First-principles data

Task: estimate the RPBE ΔSCF on r2SCAN+rVV10 geometries result for a surface Ru atom (bonded to 6 Al and 4 Ru, and to 2 C of the adsorbate; 0.2 Å above the adsorbate-free surface's top heavy atom; one of 2 alike) beside intact adsorbed pyridine on bare RuAl(110) (coverage 1.00 per nm²) (remark: its lab check passed, but had no case like this).
Answer: ΔEB(Ru 3d5/2) relative to the substrate line 0.24 eV